First-principles data

According to LDA on r2SCAN+rVV10 geometries, a shorted FeCAP made of (001)-oriented Pca21 Hf<sub>0.5</sub>Zr<sub>0.5</sub>O<sub>2</sub> and W(110) electrodes (8 cation planes thick, ordered alloy, bcc W strained to fit the film, abrupt single-domain model, polarization counted from cubic fluorite, with 1 O added for each outermost cation at its top interface, polarized away from the top interface) (remark: not checked against measurements) has a shift of the top interface's electron barrier from the stoichiometric interface's of 0.44 eV.
At the TASK on r2SCAN+rVV10 geometries level, a shorted capacitor of polar (Pca21) Hf0.5Zr0.5O2 (001) between Mo(110) electrodes (8 cation planes thick, ordered alloy, bcc Mo strained to fit the film, abrupt single-domain model, polarization counted from cubic fluorite, with 1/6 O removed for each outermost cation at its top interface, polarized away from the top interface) (remark: not checked against measurements) shows a shift of the top interface's electron barrier from the stoichiometric interface's of 0.06 eV.
According to TASK on r2SCAN+rVV10 geometries, a shorted FeCAP made of (111)-oriented Pca21 Hf<sub>0.5</sub>Zr<sub>0.5</sub>O<sub>2</sub> and Ru(0001) electrodes (6 cation planes thick, ordered alloy, hcp Ru strained to fit the film, abrupt single-domain model, polarization counted from cubic fluorite, with Nb in place of all the outermost cations and 1/2 O added for each outermost cation at its top interface, polarized toward the top interface) (remark: not checked against measurements; the film became distorted at an interface) has a shift of the top interface's electron barrier from the stoichiometric interface's of -0.22 eV.